First-principles data

Compound  Symmetry  Method  Result
Ag₂Cu₂Ni  No. 8  DFT (r2SCAN)  mean separation ⟨d⟩ between copper and its 12 closest neighbors 2.671 Å; mean separation ⟨d⟩ between silver and its 12 closest neighbors 2.689 Å
Ni2CuAg5  P2/m  DFT-PBEsol  mean separation ⟨d⟩ between copper and its 12 closest neighbors 2.767 Å; mean separation ⟨d⟩ between silver and its 12 closest neighbors 2.744 Å
SnCu₅  No. 12  DFT-PBEsol  mean separation ⟨d⟩ between copper and its 12 closest neighbors 2.632 Å
CuFe₃Co  No. 10  DFT-PBEsol  mean separation ⟨d⟩ between copper and its 12 closest neighbors 2.505 Å; mean separation ⟨d⟩ between iron and its 12 closest neighbors 2.495 Å